Calculations on a Pb substitutional (Pb_Cd) in hcp Cd (No. 194) ((0001)-oriented, in-plane biaxial strain of +2%, 1 of 36 sites doped) with PBE yield a density of states within about 0.4 eV of the Fermi energy of 0.391 states/eV per atom. Calculations on Au substituting for Pd in LaPd2As2 (I4/mmm) (1 in 10) with PBE yield a density of states within about 0.4 eV of the Fermi energy of 0.385 states/eV per atom. Calculations on an Ag dopant on a Ni site (Ag_Ni) in NiTi martensite (12.5% Ag-doped, under -1.5% (010) epitaxial strain) with LDA yield a density of states within about 0.4 eV of the Fermi energy of 1.017 states/eV per atom. Calculations on an Al dopant on a Si site (Al_Si) (site 4 of 4) in triclinic ordered Si0.5Sn0.5 (No. 1) (substituted fraction x = 1/16) with rVV10 yield a density of states within about 0.4 eV of the Fermi energy of 0.129 states/eV per atom.